DFT results

Crystal  Symmetry  System  Theory  Result  expt.
ordered In0.4Ga0.4Al0.2P  Cm  -  GGA-PBEsol  lattice parameter along the a axis 13.16 Å; unit-cell parameter b 3.965 Å; c-axis lattice parameter 9.731 Å  -
Hf5Al2C3 (hafnium aluminum carbide)  R-3m  substitutional tantalum on the hafnium site (TaHf) (site 1 of 3), with 6.67% tantalum  GGA-PBE  lattice parameter along the a axis 3.274 Å; c-axis lattice parameter 50.90 Å; avg. dopant–NN distance (6 neighbors) 2.306 Å; change in average atomic volume -1.011 %  -
hexagonal diamond Si  -  (0001) biaxial strain, ε_∥ = -1.5%  GGA-PBEsol  lattice parameter along the a axis 3.769 Å; c-axis lattice parameter 6.372 Å  unstrained Si (Si(IV), hexagonal hP4, P63/mmc): a = 3.8, c = 6.28 Å (293 K, metastable phase)
Sr2TiTaO6 (strontium titanium tantalum oxide)  P4/mmm  -  GGA-PBE  lattice parameter along the a axis 4.010 Å; c-axis lattice parameter 8.033 Å  -